PBEsol on HSE06 geometries predicts that a Be-on-Ga substitution in gallium(III) nitride (charge 0, spin 1/2, about C3v symmetry, nucleus: Ga with 4 N at 1.93 to 1.95 Å, 1.94 Å from the atom with the most spin, mean of 3 alike) has a ⁶⁹Ga quadrupole coupling constant of 12.2 MHz and a ∫(ρ↑ − ρ↓) dV over the atom's Voronoi cell of -0.001 electrons.
r2SCAN with a full core hole gives an O atom (neighbours Ga at 1.85 Å (which has 4 O), Zn at 2.02 Å (4 O), Zn at 2.03 Å (4 O), Zn at 2.20 Å (4 O); 2.89 Å from the defect) at an O vacancy (charge 0; the missing O was bonded to 2 Ga and 1 Zn; nearest metals Ga at 1.5 Å, Ga at 1.6 Å, Zn at 2.0 Å, Zn at 2.7 Å and Zn at 3.6 Å) in a-Ga-Zn-O (cation ratio Ga:Zn = 1:2) (smeared by 1 eV, energy axis anchored to the peak position measured for ZnO) (remark: such values missed their lab check; a learned potential made the glass) an O K-edge absorption onset at a cross section of 0.25 Mb of 531.97 eV, an O K-edge XAS centroid (528–548 eV) of 538.68 eV, an energy of the 1st of 3 peaks in the oxygen K-edge X-ray absorption spectrum of 534.1 eV, an energy of the 2nd of 3 peaks in the O K-edge XANES of 537.2 eV and an O K-edge absorption peak energy (3rd of 3 peaks) of 543.5 eV.
RPBE gives a F interstitial in cobalt metal (P6$_{3}$/mmc) (ferromagnetic, another low-energy site, F coordinated by 4 Co, 1.49 Å from the nearest ideal Co lattice site) a F Bader charge of -0.72 e, a volume of the F atom's Bader basin of 7.7 Å3, a μ(F) of 0.11 μ_B and a change in total magnetic moment relative to the perfect crystal of 0.4 μ_B.
r2SCAN meta-GGA gives the 10 non-hydroxyl O atoms (those within 4 Å of the defect) at interstitial H (charge -1; as a hydroxyl; nearest metals Zn at 2.4 Å, In at 2.5 Å, Zn at 2.8 Å, Zn at 2.8 Å and Zn at 2.9 Å) in amorphous In-Zn oxide (In:Zn = 2:1) (remark: not checked against measurements; a learned potential made the glass; it may ionize in a larger cell; metals trap two of the electrons, and in HSE06 such forms are almost never as stable as charge +1; includes a lasting rearrangement of the glass; without the cell's charged background, about 0.2 eV higher per unit of positive charge) an average defect-induced change in the initial-state O 1s binding energy of the same atoms of -0.08 eV.
binary-encounter-Bethe (BEB) theory on G0W0 levels//ωB97X-D3(BJ) gives gaseous AlCl2(NiPr2) (name: dichloro(diisopropylamido)aluminium) (remark: not checked against measurements) a total electron impact ionisation cross-section at 70 eV of 29.1 Å², a total electron impact ionisation cross-section at 100 eV of 28.0 Å², a total electron impact ionisation cross-section at 200 eV of 21.9 Å², a total electron impact ionisation cross-section at 500 eV of 12.6 Å² and a total electron impact ionisation cross-section at 1000 eV of 7.59 Å².
PBEsol on r2SCAN geometries gives Sb on Al's site in CuAl2 (I4/mcm) (remark: not checked against measurements) a solution energy of Sb relative to bulk Sb and bulk Al of 0.67 eV.
r2SCAN ΔSCF on r2SCAN+rVV10 geometries predicts that an O atom (in C2H6GaO3; bonded to O and C) of the adsorbed product of the step O-GaMe2* + O3 → O-GaMe(OOOMe)* (earlier: GaMe3 binds at O-H and loses Me as CH4) on OH-terminated β-Ga$_{2}$O$_{3}$(010) with 5.8 terminal and 5.8 bridging hydroxyls per nm² (θ = 0.73 nm⁻²) (remark: not checked against measurements; the product may have lower forms; less sure, as electrons probably drifted into a level that the hole pulls down) has a ΔBE(O 1s) vs. O bonded to O in O$_{3}$(g) of -2.93 eV and a final-state term of the O 1s CLS (ref. O bound to O in gas-phase O$_{3}$) of -1.95 eV.
RPBE//r2SCAN+rVV10 gives the ligand transfer Cl* + HI → I* + HCl, which hands I to a top Mg atom (originally bonded to 5 Cl) on MgCl$_{2}$(10$\bar{1}$4) (simulation cell with a 1.56 nm² cross-section parallel to the surface) (remark: not checked against measurements) a binding energy of the reactant on the surface before reaction (negative if bound) of 0.03 eV, a ΔE (separated reactants → separated products) of 0.24 eV and an energy of the adsorbed products relative to the separated reactants, before desorption of 0.67 eV.